Calculated properties

rev-vdW-DF2 run on Ni₁₀PbSiAs₂ [I4/mmm] finished: calculated VBM–CBM gap = 0.00 eV
r2SCAN+SOC run on LaYS₂ [R-3m] finished: calculated VBM–CBM gap = 0.00 eV
DFT (LDA) run on HgTlCl, slab model of the (100) surface, thickness ≈ 9 Å, indices referred to the ordered cell, Br substituted for the outermost Cl finished: calculated VBM–CBM gap = 1.19 eV
r2SCAN+rVV10 run on (110) Rb₂AgNiF₆ surface [Fm-3m], film thickness 11.9 Å finished: calculated VBM–CBM gap = 0.00 eV
DFT-PBEsol run on Ti₆Sn₂O [Fm-3m] finished: calculated VBM–CBM gap = 0.00 eV
HISS run on SrGeF₆ (strontium hexafluorogermanate) [Fm-3m], (110) surface, film thickness 11.9 Å finished: calculated VBM–CBM gap = 8.19 eV
DFT-HSE06 run on SrInAlTe₄ [P4/nbm] finished: calculated VBM–CBM gap = 1.47 eV
MGGAC run on Ti6NO2 [P-31m] finished: calculated VBM–CBM gap = 0.00 eV
HISS run on Ca3Mg4Y2 [P-3m1], (0001) surface, 10.2 Å film finished: calculated VBM–CBM gap = 0.00 eV
DFT-HSE06 run on MgY₂Au, slab model of the (110) surface, about 8 Å thick, with palladium in place of the outermost gold finished: calculated VBM–CBM gap = 0.00 eV
DFT-HSE06 run on (101) Ta₅W₄Zn surface [P4/mmm], film thickness 6.3 Å finished: calculated VBM–CBM gap = 0.00 eV
TASK run on (100) Cd₂HgSSe₂ surface [I-4m2], film thickness 6.4 Å finished: calculated VBM–CBM gap = 2.04 eV
HSE06+D3(BJ) run on TaWS₂Se₂ [Cm], isolated sheet, 1L finished: calculated VBM–CBM gap = 0.00 eV
HISS run on La2OSe2 [Cmc21] finished: calculated VBM–CBM gap = 3.04 eV
DFT-HSE06 run on (010) HfZrSn surface [Pnma], film thickness 9.6 Å finished: calculated VBM–CBM gap = 0.00 eV
r2SCAN+rVV10 run on (100) Al₅AsSb₄ surface [Imm2], film thickness 8.6 Å finished: calculated VBM–CBM gap = 1.09 eV
DFT-HSE06 run on ScRh4Ga3 [R-3m], (10-10) surface, 5.0 Å film finished: calculated VBM–CBM gap = 0.00 eV
DFT-HSE06 run on (010) Ca₃Ag₂Ge₄ surface [C2/m], film thickness 8.7 Å finished: calculated VBM–CBM gap = 0.00 eV
DFT-PBEsol run on Nb₆AlSn [Pm-3] finished: calculated VBM–CBM gap = 0.00 eV
PBEsol+DMFT run on SrRh2Ga2 [I4/mmm], (100) surface, 4.3 Å film finished: calculated VBM–CBM gap = 0.00 eV
DFT-PBEsol run on (100) MgZnO₂ surface [Pmma], film thickness 19.1 Å finished: calculated VBM–CBM gap = 2.36 eV [measured: Mg0.5Zn0.5O (alloy): band gap 4.5 eV (film)]
WC run on CdO [Fm-3m] finished: calculated VBM–CBM gap = 0.00 eV [measured: optical gap 2.5 eV]
DFT-PBEsol run on EuC₂ (europium dicarbide) [I4/mmm] finished: calculated VBM–CBM gap = 0.00 eV
DFT-HSE06 run on InBiSe2 [Cm] finished: calculated VBM–CBM gap = 0.89 eV
DFT (LDA) run on Fe2NiGa [I4/mmm], (100) surface, 3.5 Å film finished: calculated VBM–CBM gap = 0.00 eV
HSE06+D3 run on As₂Se₃ (arsenic triselenide) [Pnma] finished: calculated VBM–CBM gap = 1.30 eV [measured: As2Se3 (amorphous): optical gap 1.76 eV (300 K, liquid quenched)]
DFT-HSE06 run on Mg3Si2, (100) film, about 8 Å thick, with In for the outermost Mg finished: calculated VBM–CBM gap = 0.00 eV
DFT-HSE06 run on (10-10) Pd₆Cu₂Ge surface [P-62m], film thickness 6.3 Å finished: calculated VBM–CBM gap = 0.00 eV
BEEF-vdW run on (110) Cs₂TaF₂Br₄ surface [C2/m], film thickness 12.2 Å finished: calculated VBM–CBM gap = 0.00 eV
HISS run on (0001) MgNiO₃ surface [R-3], film thickness 4.5 Å finished: calculated VBM–CBM gap = 4.03 eV
DFT-HSE06 run on SrCuBiSe₃ [P2₁/m] finished: calculated VBM–CBM gap = 1.50 eV
HSEsol run on (010) LaRh₂Zn₅ surface [Immm], film thickness 3.7 Å finished: calculated VBM–CBM gap = 0.00 eV